crystal & space group & theory & result \\
\hline
Hf3RhGe3 & C2/m & DFT-r2SCAN & volume per atom 17.5 Å³/atom \\
YTa$_2$Pd$_9$ & P4/mmm, No. 123 & DFT-r2SCAN & electric field gradient V$_{zz}$ at Y -0.41 ×10²¹ V/m²; yttrium electric field gradient (EFG) asymmetry parameter 0.00; electric field gradient V$_{zz}$ at Ta 2.15 ×10²¹ V/m²; tantalum electric field gradient (EFG) asymmetry parameter 0.00; Ta quadrupolar coupling magnitude 164 MHz; highest nuclear quadrupole resonance frequency of tantalum 35.2 MHz \\
La$_2$MnIr$_3$Sb$_4$ & P-4m2, No. 115 & DFT-r2SCAN & number of 5d electrons per lanthanum atom in filled states 2.2; E$_F$-referenced center of mass of the occupied La 5d partial DOS -2.55 eV; number of 4f electrons per lanthanum atom in filled states 0.2; E$_F$-referenced center of mass of the occupied La 4f partial DOS -1.62 eV; number of 3d electrons per manganese atom in filled states 5.6; E$_F$-referenced center of mass of the occupied Mn 3d partial DOS -3.35 eV \\
LaYCu2GeSi & P3m1 & DFT-r2SCAN & unscreened plasma frequency 2.48 eV; RMS Fermi velocity 4.11 ×10⁵ m/s; product of resistivity and mean free path 37.4 ×10⁻¹⁶ Ω m²; minimum plasma frequency 1.65 eV; maximum Drude plasma frequency 2.80 eV; ρ × λ (best axis) 31.4 ×10⁻¹⁶ Ω m² \\
La2Fe2B2C & C2/m & DFT-r2SCAN & E$_{form}$ -0.23 eV per atom \\
Y$_6$SiTe$_5$ & C2/m, No. 12 & r²SCAN+rVV10 & E$_{form}$ -1.54 eV per atom \\
HfPdAu & Cmmm, No. 65 & DFT-r2SCAN & spectral reflectance R(λ) at 450 nm 46 %; spectral reflectance R(λ) at 550 nm 41 %; spectral reflectance R(λ) at 633 nm 36 %; spectral reflectance R(λ) at 650 nm 35 % \\
K$_3$YNp$_2$S$_6$ & C2/m, No. 12 & r²SCAN+rVV10 & magnetic moment per atom 0.67 μB/atom \\
SrCo$_3$Ga$_2$ & P6/mmm, No. 191 & DFT-r2SCAN & magnetic moment per atom 0.58 μB/atom \\
Sr$_5$Ga$_2$Bi$_6$ & Pbam, No. 55 & r²SCAN+rVV10 & minimum Ga–Bi interatomic distance 2.80 Å; minimum Sr–Bi interatomic distance 3.33 Å \\
HfZr2TaN4 & P2/m & DFT-r2SCAN & VLT (10 nm film) 50 %; bandwidth of hyperbolic dispersion 0.00 eV; average interband dielectric loss factor ε″ over the 800–2500 nm band 22 \\
MgPd$_8$Al$_2$ & Immm, No. 71 & DFT-r2SCAN & stiffness matrix element C$_{11}$ 218 GPa; stiffness matrix element C$_{12}$ 125 GPa; stiffness matrix element C$_{13}$ 130 GPa; stiffness matrix element C$_{22}$ 204 GPa; stiffness matrix element C$_{23}$ 133 GPa; stiffness matrix element C$_{33}$ 176 GPa \\
Fr$_2$LiAmBr$_6$ & Fm-3m, No. 225 & r²SCAN+rVV10 & conduction-band effective mass 4.30 m_e \\
SrCaNp$_2$O$_8$ & C2/m, No. 12 & r²SCAN+U & mean net atomic charge of Sr from Bader analysis 1.64 e; mean net atomic charge of Ca from Bader analysis 1.63 e; mean net atomic charge of Np from Bader analysis 2.85 e; mean net atomic charge of O from Bader analysis -1.12 e \\
La$_2$MnRh$_3$Sb$_4$ & P-4m2, No. 115 & DFT-r2SCAN & number of 5d electrons per lanthanum atom in filled states 2.2; E$_F$-referenced center of mass of the occupied La 5d partial DOS -2.45 eV; number of 4f electrons per lanthanum atom in filled states 0.2; E$_F$-referenced center of mass of the occupied La 4f partial DOS -1.60 eV; number of 3d electrons per manganese atom in filled states 5.5; E$_F$-referenced center of mass of the occupied Mn 3d partial DOS -3.40 eV \\
C$_{16}$H$_{16}$N$_6$O$_{12}$ & P-1, No. 2 & r²SCAN+rVV10 shifted to the HSE06 gap & photon energy hν at the 1 per micron onset of direct absorption 3.82 eV; calculated absorption onset energy minus bandgap 0.41 eV; photon energy hν at the 10 per micron onset of direct absorption 4.44 eV; direct contribution to the absorption coefficient at 589 nm 0.00 per μm; theoretical maximum power conversion efficiency of a 0.5 μm thick solar cell from direct absorption 0.8 % \\